Simulation summary

Calculations on Y at the Zr position (Y_Zr) in Al3PdZr2 (R-3m, No. 166) (1 in 8) with optB88-vdW (remark: doubtful: it includes the strain energy of another functional's geometry) yield a substitution energy E_sub of 0.12 eV.
Calculations on Ba at the Na position (Ba_Na) in OsLaNaH6 (F-43m, No. 216) (1 in 8) with GGA-PBEsol yield a substitution energy E_sub of 0.73 eV.
Calculations on Ge substituting for Ga (8-fold site) in MgCo4Ga3 (R-3m) (1 in 12) with r²SCAN yield a substitution energy E_sub of 0.18 eV.
With HSE06, we obtain for Ga at the Zn position (Ga_Zn) in ZnHg2CdS4 (I-42m, No. 121) (1 in 4) (remark: doubtful: it includes the strain energy of another functional's geometry) a substitution energy E_sub of 0.94 eV.
Calculations on Pt at the Si position (Pt_Si) in chalcopyrite-type ZnSiP2 (1 in 10) with GGA-PBEsol yield a substitution energy E_sub of 1.51 eV.
With HSE06, we obtain for Y at the Pt position (Y_Pt) (next to 6 Te) in mitrofanovite Pt3Te4 (1 in 21) (remark: doubtful) a substitution energy E_sub of -0.75 eV.
With AM05, we obtain for Sn substituting for Fe in calcite-type FeBO3 (R-3c) (1 in 8) (remark: doubtful: it includes the strain energy of another functional's geometry) a substitution energy E_sub of -0.60 eV.
With GGA-PBEsol, we obtain for Si at the Ni position (Si_Ni) in NiLaSrO4 (I4mm, No. 107) (1 in 5) (remark: doubtful) a substitution energy E_sub of -5.06 eV.
With optPBE-vdW, we obtain for Se at the Te position (Se_Te) in RuSc6Te2 (P31m, No. 157) (1 in 6) (remark: doubtful: it includes the strain energy of another functional's geometry) a substitution energy E_sub of -0.51 eV.
With r²SCAN, we obtain for Se substituting for O (site 1 of 4) in BaNb7O9 (P4/mmm) (1 in 18) a substitution energy E_sub of 4.42 eV.
With GGA-PBEsol, we obtain for C at the N position (C_N) in Ba4NaB3N6 (Im-3m, No. 229) (1 in 12) a substitution energy E_sub of 4.00 eV.
With r2SCAN+rVV10, we obtain for Al at the Sn position (Al_Sn) in SnCaSr2Te4 (P2/m, No. 10) (1 in 4) a substitution energy E_sub of 0.84 eV.